Calculated properties

formula  symmetry  case  theory  remark  result
ferroelectric orthorhombic HfO2  -  nearest-neighbor Mg_Hf–Sc_Hf pair, charge 0, spin 1/2, about C1 symmetry, nucleus: Hf with 7 O at 2.07 to 2.23 Å, 2.12 Å from the atom with the most spin  PBEsol on HSE06 geometries  a lower, rearranged state exists; the electron may be partly the host's own  ∫(ρ↑ − ρ↓) dV over the atom's Voronoi cell -0.011 electrons
WSi2  I4/mmm  S migration by the interstitial mechanism, in the fastest direction, within the (001) plane, under 1 bar of S2, as if the solution stayed dilute and no compound formed  PBEsol + harmonic transition-state theory on rescaled r2SCAN geometries and vibrations  not checked against measurements  log10 permeability in atoms/(m·s) at 100 °C -76.7; log10 permeability in atoms/(m·s) at 400 °C -34.8; log10 permeability in atoms/(m·s) at 800 °C -15.4
TiO2 glass  -  one triplet O2 molecule, at one cell's lowest site, centred 2 Å from the nearest atom of the undisturbed glass, closest contact O to O 2.34 Å, at rest  r2SCAN+rVV10  a learned potential made the glass; the search can miss sites where the gas takes an electron or reacts  QTAIM charge of the molecule -0.06 e; spin population on the molecule normalised to that of the free molecule 0.95; molecular bond length 1.223 Å; maximum atomic displacement of the glass 0.46 Å; strain energy of the glass network 0.45 eV
cubic ZrN  -  P_Zr defect  DFT (PBEsol)  not checked against measurements  change in defect formation energy at -1.5% volumetric strain under hydrostatic deformation -38 meV; change in defect formation energy at +1.5% volumetric strain under hydrostatic deformation 24 meV; ΔE_f at -2% biaxial strain in the (001) plane -136 meV; ΔE_f at +2% biaxial strain in the (001) plane 6 meV; ΔE^f (σ ∥ [100], ε = -1%) -21 meV; ΔE^f (σ ∥ [100], ε = +1%) 7 meV
a single O adatom on Os(0001)  -  -  DFT (PBEsol)  the same calculation in r2SCAN+rVV10 missed its lab check on barriers  lowest hopping diffusion barrier 0.751 eV
MgZnO2(Pmc21):Hf_Mg 6.25%, 1.3×10²¹ cm⁻³  -  ordered alloy, periodic array of neutral dopants, at the undoped r2SCAN lattice, no spin-orbit coupling  LAK on r2SCAN geometries  not checked against measurements  n/N_D 2
alpha-GeSe  -  Sn_Se defect  r2SCAN+rVV10 with HSE06 band edges  a charge may not be stable  (4+/2+) level relative to the valence band maximum 0.11 eV; (4+/2+) level's depth below the conduction band minimum 1.25 eV; (2+/0) level relative to the valence band maximum 0.24 eV; (2+/0) level's depth below the conduction band minimum 1.11 eV
zircon-type HfSiO4  -  Ni_Hf defect, charge 0, spin 1, about C1 symmetry, nucleus: O with 1 Si at 1.61 Å, 1 Ni at 2.02 Å and 1 Hf at 2.08 Å, 2.02 Å from the atom with the most spin  HSE06 hybrid DFT  -  p-orbital spin population in the atom's PAW sphere 0.044 electrons
α-quartz SiO2  -  nearest-neighbor Mg_Si–N_O pair, in its lowest form at each charge  DD-r2SCAN  the supercell may bias an open shell's anisotropy; not checked against measurements  slope of defect formation energy vs. (001) biaxial tensile strain, charge state +2, Fermi level at VBM -45 meV/%; strain derivative of the defect formation energy for uniaxial stress along [100] (tensile strain positive), charge state +2, E_F at the VBM, minimum over defect orientations -38 meV/%; maximum strain derivative of the defect formation energy over orientations, uniaxial tension along [100], charge state +2, Fermi level at the VBM 6 meV/%
S added to a Si dangling bond backed by two C and one N, near the interface between nitrided SiO2 and the (11-20) face of 4H-SiC  -  0.7 Å into the 4H-SiC from interface 2  HSE06 hybrid DFT  one site in one model  total spin magnetisation in charge state +1 2 μB; minimum bond length at the S atom (S–Si bond), charge state +1 2.185 Å; IAO charge on the sulfur atom (q = +1) 0.26 e; Hirshfeld spin moment of the S atom carrying the most spin, charge state +1 1.37 μB
Ge(100)-(2×1), with one SH and one H on each dimer, and every SH on the same side of the row  -  reaction S-H* + SiH3(NiPr2) → S-SiH3* + HNiPr2 (first ligand exchange), 1.28 nm² cell  transition-state theory on ωB97M-V//r2SCAN+rVV10 with a CCSD(T) cluster correction  r2SCAN+rVV10 missed its lab check on barriers  log10(k/s⁻¹) from the adsorbed state at 100 °C 6.3; log10(k/s⁻¹) from the adsorbed state at 200 °C 7.5; log10(k/s⁻¹) from the adsorbed state at 300 °C 8.3; log10(k/s⁻¹) from the adsorbed state at 400 °C 8.9
ordered AlSb0.125As0.875  #216  Cd_Al defect, an ordered alloy, on the 16e site with 3 As + 1 Sb neighbours at a mean 2.49 Å  r2SCAN with HSE06 band edges  a further charge may be stable; this method missed its lab check  highest stable charge q 0.00 e; lowest stable net charge -1 e
diffusion of tantalum along a Σ7 (321)[-111] symmetrical tilt grain boundary in face-centered cubic rhodium  -  -  DFT (PBEsol)  the same calculation in r2SCAN missed its lab check  Ta_Rh–V_Rh pair migration barrier along [-111] 0.98 eV; Ta_Rh–V_Rh pair migration barrier along [1-45] 1.18 eV
amorphous InGaZnO_x (In/Ga/Zn molar ratio 2/1/2)  -  O atom (bonded to 1 Ga and 2 Zn at 1.83 to 2.00 Å), defect-free, quenched sample 5  r2SCAN with semicore states  such values missed their lab check; a learned potential made the glass  ¹⁷O quadrupole coupling constant (C_Q) 2.19 MHz
a-InGaO (In:Ga = 1:5)  -  O atom (bonded to 3 Ga; 3.33 Å from the defect) at an O vacancy (charge +2; the missing O was bonded to 3 Ga; nearest metals Ga at 1.9 Å, Ga at 1.9 Å, Ga at 2.0 Å, Ga at 3.5 Å and Ga at 3.6 Å)  r2SCAN meta-GGA  not checked against measurements; a learned potential made the glass; without the cell's charged background, about 0.2 eV higher per unit of positive charge; with the core hole its sign may differ  initial-state O 1s core-level binding energy shift relative to the O average in the defect-free film 0.13 eV; O 1s binding energy shift without final-state effects, relative to the same atom in the absence of the defect -0.01 eV
hydroxylated α-Al2O3(0001) surface with 15.3 bridging OH groups per nm²  -  surface O atom (bonded to H and 2 Al, and to Ga of the adsorbate; 0.1 Å above the adsorbate-free surface's top heavy atom) beside the adsorbed product of the step O-H* + O-GaEt2* → (O)2GaEt* + C2H6 (earlier: GaEt3 binds at O-H and loses Et as C2H6), coverage 0.73 per nm²  r2SCAN on r2SCAN+rVV10 geometries  the product may have lower forms  ground-state QTAIM charge of O -1.42 e; QTAIM charge of O in the presence of the core hole, including the hole's charge -0.90 e
a-InGaO (In:Ga = 3:1)  -  In atom (bonded to 5 O at 2.11 to 2.38 Å), defect-free, quenched sample 7  LAK on r2SCAN geometries  such values missed their lab check, which had only other elements; a learned potential made the glass; the sign means little, as η is near 1  ¹¹⁵In nuclear quadrupole coupling constant (C_Q) 159 MHz
fluorinated MgO(111), with 13.1 F per nm²  -  reaction Mg* + 2 F* + 2 Al(CH3)3(g) → Mg vacancy + Mg(CH3)2(g) + 2 AlF(CH3)2(g) at a top Mg atom (originally bonded to 3 O and 3 F), 1.22 nm² cell  rev-vdW-DF2//r2SCAN+rVV10  r2SCAN+rVV10 missed its lab check on which materials etch  overall reaction energy per atom removed 6.21 eV
Co(0001) with 1.2 F/nm² on the terrace  -  etch step *Co + *F → CoF(g) (the Co is an adatom, and takes F from the terrace), 0.84 nm² cell  transition-state theory on r2SCAN+rVV10  not checked against measurements; the products lie above the transition state  log10 k (k in s⁻¹) at 25 °C, starting from an intermediate 7.6; log10 k (k in s⁻¹) at 250 °C, starting from an intermediate 9.9; log10 k (k in s⁻¹) at 600 °C, starting from an intermediate 11.2
hydrogenated amorphous silicon carbonitride (SiCN:H) with 21% H (modelled as Si46N32C26H28)  -  reaction Si-N + H2 → Si-H + H-N of one molecule with one Si-N bond, at one 1.84 Å bond picked for a low product, with the attacked Si bonded to 1 N and 3 C, and the leaving N to 3 Si at angles of 84° and 132° to the bond, at the transition state  r2SCAN+rVV10  the glass is a bond-switching model  net charge on the attacked Si by Bader partitioning 2.73 e; partial charge (Bader) on the leaving N -2.09 e; AIM charge on the attacking hydrogen atom from the reactant molecule -0.39 e; Bader charge q(H) of the transferred atom 0.25 e
extra silver atom in amorphous hydrogenated silicon carbide (a-SiC:H) with H content of 42%  -  mean over cells' lowest sites  DD-PBE0 on r2SCAN geometries  not checked against measurements; the glass is a bond-switching model  (+/0) level relative to the valence band maximum 2.02 eV; (0/−) level relative to the valence band maximum 2.18 eV
interphase-boundary diffusion of N along coincidence-matched Cu(111)/β-Si3N4(0001)  -  matched at 9:1 surface cells, rotated by 0°, Si3N4 strained by -0.3% and -0.3%  r2SCAN meta-GGA  this method missed its lab check; an idealized interface  excess energy of N on a substitutional site over the most favorable N configuration there 0.57 eV; ΔE(N_i) relative to the most stable N state there 0.00 eV
bare (0001)-oriented ruthenium surface  -  ordered monolayer of the amine C18H39N (R-NH2 → RNH2*, R = octadecyl), 3.97 molecules per nm², 1 per cell  BEEF-vdW on rev-vdW-DF2 geometries  this kind of calculation missed its lab check; such changes were mostly too negative  change in work function after coating (Δφ) -2.69 eV
bare Ta(110)  -  ordered monolayer of the thiol C6H5F9S (R-SH → RS* + ½ H2, R = 1H,1H,2H,2H-perfluorohexyl), 2.61 molecules per nm², 1 per cell  rev-vdW-DF2  this kind of calculation missed its lab check  monolayer thickness (top atom of the uncoated surface to top atom of the molecules, excluding H) 8.1 Å
a-GaZnO (Ga:Zn = 1:1)  -  O atom (bonded to 2 Ga and 1 Zn; 3.29 Å from the defect) at an O vacancy with one H 2.4 Å away (charge -1; as H on metal; the missing O was bonded to 1 Ga and 2 Zn; the metals nearest to the vacant site are Ga at 1.4 Å, Zn at 1.6 Å, Zn at 1.7 Å, Ga at 3.3 Å and Ga at 3.4 Å)  HSE06 on r2SCAN geometries  such values missed their lab check; a learned potential made the glass; metals trap two of the electrons  ¹⁷O quadrupole coupling constant (C_Q) 4.01 MHz
Ni(CH2CHCH) adsorbed on Al-terminated Ni2Al3(10-11)  -  -  RPBE//rev-vdW-DF2  the same calculation in rev-vdW-DF2 missed its lab check  energy of formation from Ni(s), CH4(g) and H2(g) 2.66 eV
shorted parallel-plate capacitor made of (0001)-oriented WZ Al0.67Sc0.33N and (111)-oriented, titanium-terminated TiN electrodes  -  8 cation planes thick, ordered alloy with zigzag chains of the rarer cation, rock-salt TiN strained to fit the film, abrupt single-domain model, with 1/3 N removed and 1/3 O added for each outermost cation at its top interface, polarized toward the top interface  TASK on r2SCAN+rVV10 geometries  not checked against measurements; the electrode is strained by up to 5.6%  E_⊥ in the film (normal to the film plane, negative if opposing P) 0.8 MV/cm
initially clean Mo(211) after adsorption of 12.4 N atoms per nm²  -  reaction 1/2 N2(g) → N(surface), 0.97 nm² cell  RPBE//r2SCAN+rVV10  r2SCAN+rVV10 missed its lab check; a rebuilt layer, which a real surface needn't reach; r2SCAN+rVV10's magnetism here may be an artefact  mean ΔE_rxn from zero up to this coverage -1.02 eV; mean reaction energy between 8.3 nm⁻² and this coverage -0.75 eV
wurtzite AlN  #186  nearest-neighbor B_Al–Li_Al pair, charge 0, spin 1, about C1 symmetry, nucleus: Al with 4 N at 1.87 to 1.91 Å, 4.73 Å from the atom with the most spin  HSE06 hybrid DFT  the isotropic part lacks core polarization  smallest-magnitude principal value of the ²⁷Al hyperfine tensor -11.8 MHz; intermediate-magnitude principal component of A(²⁷Al) -13.3 MHz; principal ²⁷Al hyperfine coupling of largest magnitude -13.6 MHz
β-Si3N4(0001) surface with 6.0 NH2/nm² and 6.0 NH/nm²  -  reaction N-H* + Ge(OEt)4 → N-Ge(OEt)3* + EtOH (first ligand exchange), 1.50 nm² cell  r2SCAN+rVV10  -  ZPVE correction to ΔE‡ referenced to the adsorbed reactants -0.14 eV; ZPE correction to the TS energy (relative to separated reactants) -0.09 eV; ΔE_ZPE for reactant adsorption before reaction 0.05 eV; zero-point contribution to the reaction energy, with reactants and products each at infinite separation -0.01 eV
surface reaction SiF3_ads → SiF2_ads + F_ads on Ti5Si3(0001), Si/Ti termination  -  -  r2SCAN+rVV10//rev-vdW-DF2  not checked against measurements; run without spin, with rev-vdW-DF2's change with spin added; the program warned about an electronic state  surface reaction energy ΔE, each adsorbate in its own cell -0.85 eV
additional iridium atom in the amorphous GeO2 matrix  -  mean over cells' lowest sites  DD-PBE0 on r2SCAN geometries  not checked against measurements; a learned potential made the glass  (3+/2+) level relative to the valence band maximum 3.08 eV; (2+/+) level relative to the valence band maximum 3.38 eV; (+/0) level relative to the valence band maximum 4.89 eV; (0/−) level relative to the valence band maximum 5.04 eV